AgAuAl2O4 (P-6m2, hexagonal) (under an applied pressure of 2.5 GPa) was studied in hybrid DFT (HSE06), where its calculated bandgap energy equals 1.44 eV. Within hybrid DFT (HSE06), MoPt2Co (P4/mmm, tetragonal) is found to have an average DOS within approximately ±0.2 eV of the Fermi level of 0.303 states/eV per atom, a near-E_F spin polarization of -0.68 %, a maximum spin magnetic moment on a single atom of 2.429 μ_B, a polycrystalline Poisson's ratio ν (Hill average) of 0.272, a longitudinal wave velocity of the polycrystalline aggregate of 5.049 km s⁻¹ and an isotropic aggregate V_S of 2.826 km s⁻¹. Li2Ca2SbBi (P-6m2) was studied in SG4, where its bulk modulus B_0 equals 37 GPa. Within PET-OMAD-S (machine-learned potential), GaInS2 (R3m, rhombohedral) (remark: without LO-TO splitting) is found to have a highest phonon wavenumber at q = 0 (without LO–TO splitting) of 246 cm-1. Al4AsSbBi2 (P2/m, monoclinic) (under an applied pressure of 0.5 GPa) was studied in PET-MAD-S 1.6 (machine-learned potential), where its lowest Γ-point phonon frequency excluding acoustic modes (imaginary reported as negative) equals 27.61 cm-1. Within hybrid DFT (HSE06), BSi2As (I-42d) (at 4.5 GPa) is found to have a calculated bandgap energy of 0.55 eV. Within DFT (r2SCAN), LaIrSb (P63/mmc) (on the lattice of LaNiSb) is found to have a bulk resistivity × MFP, c direction of 13.93 10⁻¹⁶ Ω m². Within DFT (r2SCAN), LaAuSe2 (C2/m, monoclinic) ((001) biaxial strain, ε = -1%) is found to have a maximum first-shell Se–neighbour separation r_max of 2.418 Å and an ε_⊥ (normal to the (001) plane) of 0.916 %. NbWTe4 (Cm, monoclinic) was studied in rVV10, where its calculated bandgap energy equals 0.00 eV. Within PET-MAD-S 1.6 (machine-learned potential), Mg5ZnTe6 (P-31m) (-2% uniaxial strain along [0001]) is found to have a lowest Γ-point phonon frequency excluding acoustic modes (imaginary reported as negative) of 56.72 cm-1. HfTa3Ga2N2 (P3m1, trigonal) was studied in r2SCAN+rVV10, where its average DOS within approximately ±0.2 eV of the Fermi level equals 0.346 states/eV per atom. Within DFT (r2SCAN), Ti4GaSn (P-6m2, hexagonal) is found to have a length of lattice vector a of 4.622 Å, a c of 5.552 Å, a mass per unit volume of 6.141 g cm⁻³, a mean nearest-neighbour distance of 2.690 Å, a shortest Ga–neighbor distance in the first coordination shell of 2.669 Å and a maximum first-shell Ga–neighbour separation r_max of 2.998 Å. PNO (I212121) was studied in PET-OMat-S (machine-learned potential), where its mean atomic volume equals 13.0 A^3/atom. Mg6AgGa (I4/mmm, tetragonal) was studied in SevenNet-0 (machine-learned potential), where its elastic stiffness c44 equals 11.80 GPa, its polycrystalline Poisson's ratio ν (Hill average) equals 0.398, its longitudinal wave velocity of the polycrystalline aggregate equals 4.110 km s⁻¹, its isotropic aggregate V_S equals 1.689 km s⁻¹ and its Θ_D (elastic) equals 206.6 K. Within DFT-PBEsol, LiCd2AlSe4 (I-42m) is found to have a m_e* of 0.16 m₀. Within SOGGA, La2PtPdP2 (P-6m2, hexagonal) ((0001) biaxial strain, ε = +2%) is found to have an average DOS within approximately ±0.2 eV of the Fermi level of 0.318 states/eV per atom, an energy relative to the unstrained structure of 12.46 meV atom⁻¹ and a mean in-plane stress σ_∥ (positive = tensile) of 4.839 GPa. Within DFT (LDA), In3P2As (P3m1, trigonal) (remark: doubtful: it includes the strain energy of another functional's geometry) is found to have a ΔE_f of -0.21 eV per atom. Tl2BaSn2Te4 (C2/m) (+3% uniaxial strain along [010]) was studied in DFT (r2SCAN), where its maximum first-shell Ba–neighbour separation r_max equals 3.507 Å and its mean ε_trans equals -0.840 %. Ru2Ge (Immm) was studied in PET-MAD-S 1.6 (machine-learned potential), where its mean atomic volume equals 14.3 A^3/atom. Within DFT (r2SCAN), Cs2SnCl4Br2 (I4/mmm, tetragonal) is found to have a ΔE_f of -1.72 eV per atom. Within DFT-PBEsol, LaIrGe (P4/nmm) is found to have a basal-plane ρλ of 36.18 10⁻¹⁶ Ω m², a bulk resistivity × MFP, c direction of 27.64 10⁻¹⁶ Ω m², a polycrystalline Poisson's ratio ν (Hill average) of 0.272, a longitudinal wave velocity of the polycrystalline aggregate of 3.588 km s⁻¹, an isotropic aggregate V_S of 2.008 km s⁻¹ and a Θ_D (elastic) of 240.1 K. fluorite-type cobalt disilicide (Fm-3m, cubic) was studied in DFT-PBEsol, where its average DOS within approximately ±0.2 eV of the Fermi level equals 0.343 states/eV per atom, its average Fermi velocity equals 7.513 10⁵ m/s, its intraband plasma frequency ω_p (isotropic average) equals 6.467 eV and its mean ρ_0 × λ over crystal directions equals 9.219 10⁻¹⁶ Ω m². Measurements on it find a plasma energy of 5.8 eV (optical). Within DFT (r2SCAN), Al2CF2 (P-3m1) is found to have a mass per unit volume of 3.243 g cm⁻³, a mean nearest-neighbour distance of 2.037 Å, a length of lattice vector a of 2.981 Å, a c of 6.918 Å and a mean distance between the aluminum site and the 7 closest atoms of 2.136 Å. MgCd2Zn3S6 (P3m1, trigonal) was studied in MACE-MPA-0 (machine-learned potential) (remark: without LO-TO splitting), where its highest phonon wavenumber at q = 0 (without LO–TO splitting) equals 357 cm-1. LiTlO (R-3m, rhombohedral) was studied in rev-vdW-DF2 (remark: without LO-TO splitting), where its highest phonon wavenumber at q = 0 (without LO–TO splitting) equals 508 cm-1. Within DFT (r2SCAN), AgGaCl3Br (P1) (+1% uniaxial strain along [100]) is found to have a lowest Γ-point phonon frequency excluding acoustic modes (imaginary reported as negative) of 26.92 cm-1. TiPd5P (P4/mmm, tetragonal) was studied in HISS, where its average DOS within approximately ±0.2 eV of the Fermi level equals 0.377 states/eV per atom. Si3GeTe4I4 (P1) was studied in PET-MAD-S 1.6+D3(BJ) (machine-learned potential), where its bulk modulus B_0 equals 16 GPa. Ga2Ge2O7 (C2/m, monoclinic) was studied in DFT-PBEsol, where its hole effective mass m_h* harmonically averaged over directions equals 1.877 m₀, its Voigt–Reuss–Hill shear modulus equals 56.55 GPa, its Young's modulus E in the Hill approximation equals 151.4 GPa, its polycrystalline Poisson's ratio ν (Hill average) equals 0.338 and its longitudinal wave velocity of the polycrystalline aggregate equals 6.625 km s⁻¹. Within DFT (r2SCAN), Mg2VN3 (C2/c, monoclinic) is found to have a hole effective mass m_h* harmonically averaged over directions of 0.503 m₀. dhcp palladium (P63/mmc, hexagonal) was studied in DFT (LDA), where its average DOS within approximately ±0.2 eV of the Fermi level equals 2.216 states/eV per atom and its average Fermi velocity equals 2.336 10⁵ m/s. CdHgZn4Te6 (P3m1, trigonal) was studied in DFT (r2SCAN), where its hole effective mass m_h* harmonically averaged over directions equals 0.267 m₀.